crystal, space group, theory, DOS near EF (about ±0.2 eV) [states/eV per atom]
Y3SiC, Pm-3m, PBEsol+SOC, 0.430